We ran HSE on LiCd<sub>2</sub>InS<sub>4</sub> (I-42m, No. 121) and found that its calculated E<sub>g</sub> (direct) is 2.71 eV, its calculated fundamental gap including spin–orbit effects is 2.69 eV, its density ρ is 4.08 g/cm3 and its energy relative to the most stable decomposition products is 3 meV atom⁻¹.
We ran r²SCAN on the (101) surface of Ba<sub>4</sub>ZrN<sub>4</sub> (P-1, No. 2) and found that its surface energy γ is 0.5 J/m^2.
When the (111) surface of IrSn3S (C2/c) is calculated with r2SCAN+rVV10, the electron affinity χ from a semilocal functional is 4.16 eV and the semi-local DFT ionization potential (IP) is 4.40 eV.
We ran r²SCAN on NaLiW<sub>4</sub>O<sub>12</sub> (Amm2, No. 38) and found that its atomic volume is 12 Å³ per atom.
We ran r²SCAN on CoAl<sub>2</sub>Si<sub>2</sub> (C2/m, No. 12) and found that its density ρ is 4.03 g/cm3, its energy relative to the most stable decomposition products is 75 meV atom⁻¹, its cohesive energy is 4.46 eV atom⁻¹ and its DOS(E<sub>F</sub>) is 0.26 per eV per atom.
When Zr<sub>3</sub>Co<sub>2</sub>Ge<sub>3</sub> (Cmcm, No. 63) is calculated with r²SCAN, the compression modulus is 148 GPa.
We ran the study of adsorption in HSE06+D4 (starting from r2SCAN's structures) on the (0001) surface of hexagonal zinc metatitanate and found that its HSE06-D4 adsorption energy of CO is -0.39 eV, its HSE06-D4 adsorption energy of H<sub>2</sub>O is -0.79 eV and its HSE06+D4 adsorption energy difference (CO minus H<sub>2</sub>O) is 0.39 eV.
We ran HSE on NaTiO(BO<sub>3</sub>) (Pnma, No. 62) and found that its calculated bandgap is 3.6 eV.
We ran r²SCAN on PbTi<sub>2</sub>O<sub>6</sub> (Pbcn, No. 60) and found that its hydrogenic donor binding energy is 14.7 meV, its effective donor Bohr radius a<sub>D</sub> is 11.9 angstrom and its effective static dielectric constant seen by a point charge is 41.1.
We ran r²SCAN on the (001) surface of alpha-thorium disilicide and found that its electron work function is 4.4 eV.
When CaNiGe<sub>2</sub>O<sub>6</sub> (C2/c, No. 15) is calculated with r2SCAN+U, the average surface energy of the equilibrium crystal shape is 1.04 J/m^2, the largest {hkl} Wulff area fraction is 43 %, the flatness of the Wulff polyhedron is 1.23, the elongation of the crystal's equilibrium form is 1.172, the equilibrium morphology sphericity is 0.90 and the nanoparticle formation energy (size 5 nm) is -2.054 eV atom⁻¹.
We ran r2SCAN+rVV10 on ZnNb12Se16 (P-1) and found that its density ρ is 6.70 g/cm3, its energy relative to the most stable decomposition products is 39 meV atom⁻¹, its cohesive energy is 5.31 eV atom⁻¹ and its DOS(E<sub>F</sub>) is 0.44 per eV per atom.